MgTiN2 [R-3m]
functional: r2SCAN+rVV10
ΔEf: -1.63 eV per atom

K2TaNCl4 [P4mm]
functional: r2SCAN+rVV10
ΔEf: -1.80 eV per atom

TiSi11N16 [Pm]
functional: HSE06
ΔEf: -1.18 eV per atom

AgZn2InS4 [I-42m]
functional: HSE06
ΔEf: -0.75 eV per atom

Fe7Rh2Al [P4/mmm]
functional: r2SCAN
ΔEf: -0.30 eV per atom

InGaS3 [Cmc21]
functional: r2SCAN+rVV10
ΔEf: -0.80 eV per atom

YGe [Cmcm]
functional: r2SCAN
ΔEf: -0.92 eV per atom

AgPtO3 [Cmcm]
functional: r2SCANh
ΔEf: -0.32 eV per atom

Sr3TaAs3O [Pnma]
functional: r2SCAN+rVV10
ΔEf: -1.69 eV per atom

Ta5C3N3 [P-31m]
functional: r2SCAN
ΔEf: -0.82 eV per atom

HgZnCl4 [I222]
functional: r2SCAN+rVV10
ΔEf: -1.06 eV per atom

CsGa4O(OH)3F8 [P1]
functional: r2SCAN
ΔEf: -2.35 eV per atom

CuRhTe4 [P2/m]
functional: r2SCAN+D4
ΔEf: -0.26 eV per atom

GaS2 [P-1]
functional: r2SCAN+rVV10
ΔEf: -0.56 eV per atom

KBaAgGeTe4 [I222]
functional: r2SCAN+rVV10
ΔEf: -0.84 eV per atom

NaSnSb2 [I-42d]
functional: r2SCAN
ΔEf: -0.06 eV per atom

Ca4Al2Sb2Se3 [P-3m1]
functional: r2SCAN
ΔEf: -1.51 eV per atom

ThTaMoO6 [P21/c]
functional: r2SCAN+U+rVV10
ΔEf: -3.16 eV per atom

U3(BO3)2Cl12 [R-3]
functional: r2SCAN+rVV10
ΔEf: -2.14 eV per atom

ScTiTaOs4Al [P4/mmm]
functional: PBEsol
ΔEf: -0.51 eV per atom

famatinite-type In3GaAs4 [I-42m]
functional: HSE06+D3
ΔEf: -0.31 eV per atom

NaYOs3Si3 [P4/nmm]
functional: r2SCAN
ΔEf: -0.39 eV per atom

Re3MnIr4 [Pmma]
functional: r2SCAN
ΔEf: -0.34 eV per atom

Y8Ge5Sb [I-4]
functional: r2SCAN+rVV10
ΔEf: -1.05 eV per atom